K3Bi2Br9 (P321); HSE06 hybrid DFT; theoretical E_g 3.44 eV
orthorhombic KNiSb (Pnma); r2SCAN meta-GGA; theoretical E_g 0.00 eV
orthorhombic Cs3FeCl5 (Cmcm); r2SCAN+rVV10; theoretical E_g 0.51 eV
orthorhombic LiAsO3 (Fddd); HSE06 hybrid DFT; theoretical E_g 5.38 eV